DFT results

compound & system & theory & remark & E_seg^FS, substitutional solute from bulk RuAl to the RuAl fracture surface (negative = bound) [eV] \\
\hline
S substituting for Al at the coincidence interface of RuAl(110) with N-terminated TiN(111) & one solute atom per 1.64 nm², matched at 13:21 surface cells, rotated by 11.3°, TiN strained by 1.7% and -1.2% & DFT-r2SCAN & not checked against measurements; an idealized interface, with no sites tried inside the TiN; the host has moments that may be an artifact & -1.39 \\